First-principles data

compound; case; functional; remark; Zn substitution energy, wurtzite ZnO in, monoclinic ZrO2 out [eV per Zn]; vacuum-level step change abs(ΔE_vac(doped) − ΔE_vac(undoped)) [eV]
t-ZrO2 (101) slab in vacuum (P42/nmc, 6 cation layers); orientation referred to a 3.6 Å × 3.6 Å × 5.2 Å cell, uncovered faces, each 45 Å² cell containing 1 Zn in place of central-layer Zr plus 1 O vacancy; r2SCAN+rVV10; "not checked against measurements; the doped film is only metastable; includes a rearrangement of a face"; 1.778; 0.29